First-principles data

According to mTASK, Zr$_{2}$GeC MAX phase (under biaxial strain of +1.5% in the (0001) plane) has a density of states N(E) averaged over approximately E$_{F}$ ± 0.2 eV of 0.353 states/eV per atom.
According to WC, ScCuO$_{3}$ in R$\bar{3}$c, No. 167 (cell parameters taken from GdCuO$_{3}$) has a density of states N(E) averaged over approximately E$_{F}$ ± 0.2 eV of 0.312 states/eV per atom.
At the DFT-PBEsol level, V4GaSi in P4/mmm shows a density of states N(E) averaged over approximately E$_{F}$ ± 0.2 eV of 0.789 states/eV per atom.
At the DFT-PBEsol level, ordered Mg$_{0.25}$Cd$_{0.75}$O in Pmmm, No. 47 (under biaxial strain of +3% in the (001) plane) shows a density of states N(E) averaged over approximately E$_{F}$ ± 0.2 eV of 0.074 states/eV per atom and a mean biaxial stress (tension positive) of 6.326 GPa.
According to DFT-r2SCAN, hcp Fe in P63/mmc (+3% uniaxial strain along [1-100]) has a density of states N(E) averaged over approximately E$_{F}$ ± 0.2 eV of 1.167 states/eV per atom, a ⟨v$_{F}$⟩ of 3.656 10⁵ m/s, a strain energy per atom of 13.76 meV per atom and a σ$_{uniaxial}$ (tensile > 0) of 14.23 GPa.
At the DFT-r2SCAN level, Co$_{2}$Ag$_{2}$Sn$_{3}$ in Amm2, No. 38 shows a density of states N(E) averaged over approximately E$_{F}$ ± 0.2 eV of 0.607 states/eV per atom, an electron spin polarization in an energy window around E$_{F}$ of -33.69 % and a highest spin magnetic moment among all atomic sites of 1.515 μB.
At the optB86b-vdW level, Nb$_{3}$W$_{2}$Mo$_{4}$ in P$\bar{3}$m1, No. 164 (remark: doubtful) shows a density of states N(E) averaged over approximately E$_{F}$ ± 0.2 eV of 0.533 states/eV per atom.
At the DFT-PBEsol level, Au3Cu4In2 in C2/m shows a density of states N(E) averaged over approximately E$_{F}$ ± 0.2 eV of 0.291 states/eV per atom.
At the LAK level, Sc$_{3}$Cd$_{2}$In in P4/mmm, No. 123 shows a density of states N(E) averaged over approximately E$_{F}$ ± 0.2 eV of 0.799 states/eV per atom.
At the DFT-r2SCAN level, La$_{4}$AsPTe$_{2}$ in Pmm2, No. 25 (under biaxial strain of -1% in the (001) plane) shows a density of states N(E) averaged over approximately E$_{F}$ ± 0.2 eV of 0.348 states/eV per atom, a strain energy per atom of 2.309 meV per atom and a mean biaxial stress (tension positive) of -1.225 GPa.
At the DFT-r2SCAN level, Ca$_{2}$Cu$_{5}$Al$_{2}$ in P4/mmm, No. 123 (remark: doubtful) shows a density of states N(E) averaged over approximately E$_{F}$ ± 0.2 eV of 0.475 states/eV per atom.
According to vdW-DF-C09, ZrNi$_{2}$Sb in Fm$\bar{3}$m, No. 225 has a density of states N(E) averaged over approximately E$_{F}$ ± 0.2 eV of 0.368 states/eV per atom and a ⟨v$_{F}$⟩ of 6.022 10⁵ m/s.
According to vdW-DF-C09, Hf$_{2}$Mn$_{4}$Al$_{3}$ in P$\bar{3}$m1, No. 164 has a density of states N(E) averaged over approximately E$_{F}$ ± 0.2 eV of 0.635 states/eV per atom, an electron spin polarization in an energy window around E$_{F}$ of -89.89 % and a highest spin magnetic moment among all atomic sites of 1.362 μB.
At the optPBE-vdW level, Mn$_{2}$Co$_{3}$Sn in Cmmm, No. 65 shows a density of states N(E) averaged over approximately E$_{F}$ ± 0.2 eV of 0.474 states/eV per atom, an electron spin polarization in an energy window around E$_{F}$ of 93.28 % and a highest spin magnetic moment among all atomic sites of 2.973 μB.
At the optPBE-vdW level, BaPb in P6$_{3}$/mmc, No. 194 (remark: doubtful) shows a density of states N(E) averaged over approximately E$_{F}$ ± 0.2 eV of 1.324 states/eV per atom and a ⟨v$_{F}$⟩ of 3.419 10⁵ m/s.
According to DFT-r2SCAN, Ag$_{4}$Al$_{3}$ in I4mm, No. 107 (remark: doubtful) has a density of states N(E) averaged over approximately E$_{F}$ ± 0.2 eV of 0.378 states/eV per atom.
At the DFT-HSE06 level, Nb2V3Mo in R-3m (-3% biaxial strain in the (0001) plane) (remark: doubtful: the average over energy may be far from the value at the Fermi level itself, and can even change the other way) shows a density of states N(E) averaged over approximately E$_{F}$ ± 0.2 eV of 0.398 states/eV per atom.
According to DFT-r2SCAN, LaGd$_{2}$SnO in P4/mmm, No. 123 (remark: not the ground state) has a density of states N(E) averaged over approximately E$_{F}$ ± 0.2 eV of 0.802 states/eV per atom, an electron spin polarization in an energy window around E$_{F}$ of 31.68 % and a highest spin magnetic moment among all atomic sites of 7.112 μB.
At the rev-vdW-DF2 level, HfNbPtS$_{6}$ in P3m1, No. 156 (-4.5% (0001) biaxial strain, out-of-plane dimension fixed) shows a density of states N(E) averaged over approximately E$_{F}$ ± 0.2 eV of 0.269 states/eV per atom, a strain energy per atom of 54.70 meV per atom and a mean biaxial stress (tension positive) of -10.39 GPa.
According to DFT-HSE06, ScAuAg in P4/mmm, No. 123 has a density of states N(E) averaged over approximately E$_{F}$ ± 0.2 eV of 0.279 states/eV per atom.
At the TASK level, IrCoZn2 in P4/mmm shows a density of states N(E) averaged over approximately E$_{F}$ ± 0.2 eV of 0.517 states/eV per atom, a ⟨v$_{F}$⟩ of 5.025 10⁵ m/s, an electron spin polarization in an energy window around E$_{F}$ of -29.28 % and a highest spin magnetic moment among all atomic sites of 1.737 μB.
At the rev-vdW-DF2+SOC level, VTe2 in P63mc shows a density of states N(E) averaged over approximately E$_{F}$ ± 0.2 eV of 0.668 states/eV per atom, a highest spin magnetic moment among all atomic sites of 0.806 μB and a maximum on-site orbital magnetic moment (absolute value) of 0.015 μB.
According to DFT-HSE06, PdCo3SiGe3 in Cm (-2.4% biaxial strain in the (100) plane, other dimensions held) has a density of states N(E) averaged over approximately E$_{F}$ ± 0.2 eV of 0.245 states/eV per atom, a strain energy per atom of 19.53 meV per atom and a mean biaxial stress (tension positive) of -10.53 GPa.
According to DFT-r2SCAN, CrRh$_{4}$ in I4/m, No. 87 (under biaxial strain of -3% in the (001) plane) has a density of states N(E) averaged over approximately E$_{F}$ ± 0.2 eV of 0.910 states/eV per atom, an electron spin polarization in an energy window around E$_{F}$ of 29.65 %, a highest spin magnetic moment among all atomic sites of 2.777 μB, a strain energy per atom of 32.49 meV per atom and a mean biaxial stress (tension positive) of -13.05 GPa.
At the DFT (LDA) level, SrP$_{6}$ in Pm$\bar{3}$m, No. 221 shows a density of states N(E) averaged over approximately E$_{F}$ ± 0.2 eV of 0.418 states/eV per atom.
According to DFT-r2SCAN, Fe$_{3}$IrN in Pm$\bar{3}$m, No. 221 has a density of states N(E) averaged over approximately E$_{F}$ ± 0.2 eV of 0.702 states/eV per atom, an electron spin polarization in an energy window around E$_{F}$ of -71.48 % and a highest spin magnetic moment among all atomic sites of 2.862 μB.
According to HISS, VRh$_{8}$ in I4/mmm, No. 139 (at a pressure of 6 GPa) (remark: doubtful: the average over energy may be far from the value at the Fermi level itself, and can even change the other way) has a density of states N(E) averaged over approximately E$_{F}$ ± 0.2 eV of 0.615 states/eV per atom.
At the DFT-r2SCAN level, tetragonal RhCs2Cl2Br4 in I4/mmm, no. 139 shows a density of states N(E) averaged over approximately E$_{F}$ ± 0.2 eV of 0.727 states/eV per atom, an electron spin polarization in an energy window around E$_{F}$ of -82.23 % and a highest spin magnetic moment among all atomic sites of 0.504 μB.
At the DFT-r2SCAN level, V$_{7}$Co in Im$\bar{3}$m, No. 229 shows a density of states N(E) averaged over approximately E$_{F}$ ± 0.2 eV of 1.225 states/eV per atom.
According to DFT-r2SCAN, AgCu$_{2}$Al$_{3}$ in P$\bar{3}$m1, No. 164 has a density of states N(E) averaged over approximately E$_{F}$ ± 0.2 eV of 0.314 states/eV per atom.
According to DFT-r2SCAN, SrMg$_{2}$Au$_{2}$Pb$_{2}$ in R$\bar{3}$m, No. 166 (cell parameters taken from SrMg$_{2}$Au$_{2}$Sn$_{2}$) has a density of states N(E) averaged over approximately E$_{F}$ ± 0.2 eV of 0.284 states/eV per atom.
At the DFT-r2SCAN level, MoCu5 in P-62m shows a density of states N(E) averaged over approximately E$_{F}$ ± 0.2 eV of 0.500 states/eV per atom, a G$_{VRH}$ of 59.59 GPa, a VRH Young's modulus of 161.1 GPa, an elastic stiffness coefficient c$_{11}$ of 276.7 GPa, an elastic stiffness coefficient c$_{12}$ of 169.3 GPa and an elastic stiffness coefficient c$_{13}$ of 108.3 GPa.